Within DFT-r2SCAN, Zn2NiCe in Cmcm, #63 is found to have an average net Bader charge per Ce atom of 1.27 e, an average net Bader charge per Ni atom of -0.73 e and an average net Bader charge per Zn atom of -0.27 e.
Sn2PdRuNb2 in I-42d, #122 was studied in DFT-r2SCAN, where its magnitude of CQ(Ru) equals 14.0 MHz, its position of the highest-frequency peak in the ruthenium NQR spectrum equals 4.20 MHz, its zz component of the Sn electric-field-gradient tensor in its principal axis system equals -2.92 ×10²¹ V/m² and its EFG asymmetry (Sn) equals 0.80.
CuCoF5 in C2/c was studied in r2SCAN+U, where its convex hull distance ΔE_hull equals 16 meV atom⁻¹ and its theoretical density equals 4.12 g/cm3.
Ni3Zr4As8 in P-4m2, #115 was studied in DFT-r2SCAN, where its free-carrier plasma frequency equals 3.97 eV, its root-mean-square Fermi velocity equals 6.10 ×10⁵ m/s, its figure of merit ρ0λ equals 21.0 ×10⁻¹⁶ Ω m², its ħω_p,min equals 1.96 eV, its highest plasma frequency ωp in any direction equals 4.66 eV and its ρλ product along the best axis equals 15.8 ×10⁻¹⁶ Ω m².